(1 0 0) Ag2AsNaO4 surface (I-42m), 12.3 Å film
functional: r²SCAN+D3(BJ)-ATM
valence band maximum below the vacuum level: 5.85 eV

(1 0 0) HgS surface (P42/mnm), 14.3 Å film
functional: HSEsol+SOC
valence band maximum below the vacuum level: 6.09 eV
lab value: HgS (phase not stated): ionisation energy 5.9 eV (photoelectric threshold)

Y2GeCl2, sheet
functional: HSE06
valence band maximum below the vacuum level: 4.52 eV

HfO8W2 (P-3m1), 2D form, 2 layers
functional: LDA
valence band maximum below the vacuum level: 8.93 eV

AuBa2Sb, (110) slab, about 12 Å thick (on the ordered crystal's own axes), with As for the outermost Sb
functional: HSE06
valence band maximum below the vacuum level: 3.03 eV

Br6CaTh (Pmma), 2D form, 1 layer
functional: r²SCAN+rVV10
remark: doubtful: a label or description may not fit the structure that was computed
valence band maximum below the vacuum level: 6.78 eV

(0 0 1) cubic RuSe2 surface, 6.0 Å film
functional: AM05
valence band maximum below the vacuum level: 4.67 eV

LaAgOSe (P4/nmm), (100) surface, 8.2 Å film
functional: r²SCAN
valence band maximum below the vacuum level: 3.79 eV

(11-20) As2AuBa2Cu surface (P-6m2), 11.0 Å film
functional: PBEsol
valence band maximum below the vacuum level: 3.40 eV

(1 0 1) Ba3In2O4S2 surface (I4/mmm), 8.4 Å film
functional: PBEsol
valence band maximum below the vacuum level: 4.62 eV

(0 0 1) Ge2NaO6Sc pyroxene surface, 10.7 Å film
functional: r²SCAN+D3(BJ)-ATM
valence band maximum below the vacuum level: 6.19 eV

(1 0 0) alpha-O5V2 surface (Pmmn), 7.1 Å film
functional: PBEsol
valence band maximum below the vacuum level: 7.63 eV

(1 1 0) H6K2Mn surface (Fm-3m), 8.6 Å film
functional: LDA
valence band maximum below the vacuum level: 5.67 eV

(0 1 0) AsGa3P2 surface (Cc), 11.7 Å film
functional: LDA
valence band maximum below the vacuum level: 5.35 eV

MgO6Si2Sn, neutral antisite magnesium on the silicon sublattice (Mg_Si) in a sheet, 30-atom cell
functional: r²SCAN
remark: doubtful
valence band maximum below the vacuum level: 4.34 eV

(0 0 1) La2O5Sr2 surface (Cmce), 13.6 Å film
functional: r²SCAN+D3(BJ)-ATM
valence band maximum below the vacuum level: 4.03 eV

Sr2AuSb (Fm-3m), (110) surface, 5.5 Å film
functional: HSE06
valence band maximum below the vacuum level: 3.24 eV

(0 1 0) double perovskite AlCa2NbO6 surface, 10.8 Å film
functional: HSE06
valence band maximum below the vacuum level: 6.89 eV

GaSe, sulfur dopant on a selenium site (S_Se) (site 1 of 3) in a sheet, 1 in 18
functional: HSE06
valence band maximum below the vacuum level: 6.06 eV

(1 0 0) AlSb surface (P42/mnm), 11.2 Å film
functional: r²SCAN
valence band maximum below the vacuum level: 5.22 eV
lab value: AlSb (phase not stated): ionisation energy 5.22 eV (photothreshold)

Cu2AlBS4 (I-4), (100) surface, 7.6 Å film
functional: MS1
valence band maximum below the vacuum level: 5.56 eV

Sn2S3, sheet
functional: HSE06
valence band maximum below the vacuum level: 6.15 eV

(1 1 0) Pb3Se4Sn surface (P4/mmm), 15.1 Å film
functional: HISS
valence band maximum below the vacuum level: 4.48 eV

S2Sb, selenium dopant on a sulfur site (Se_S) (next to 1 Sb) in a sheet, 1 in 20
functional: HSE03
remark: doubtful: the cells may differ in a second way, such as a distortion that only some of them made, so their differences needn't come from the stated change
valence band maximum below the vacuum level: 5.24 eV

(1 0 0) matlockite-type BaFI surface, 11.5 Å film
functional: PBEsol+D3
valence band maximum below the vacuum level: 4.91 eV

(1 0 0) AgCl5K4 surface (I4), 19.1 Å film
functional: HSE06
valence band maximum below the vacuum level: 6.19 eV

AsCdISr (R-3m), 2D form, 1 layer
functional: PBEsol
valence band maximum below the vacuum level: 5.46 eV

(1 1 0) CdCu2S2SiTe2 surface (Fmm2), 11.5 Å film
functional: HSE06
valence band maximum below the vacuum level: 5.87 eV

KRhSe2 (R3m), (11-20) surface, 5.7 Å film
functional: r²SCAN+D3(BJ)
valence band maximum below the vacuum level: 3.58 eV

RaTe (Fm-3m), (001) surface, 10.7 Å film
functional: PBEsol
valence band maximum below the vacuum level: 4.24 eV

BiNbO4 (C2/c), (010) surface, 11.2 Å film
functional: LDA
valence band maximum below the vacuum level: 7.68 eV

(0 1 0) Ca5O6Zn surface (C2/m), 10.0 Å film
functional: vdW-DF3-opt2
valence band maximum below the vacuum level: 3.82 eV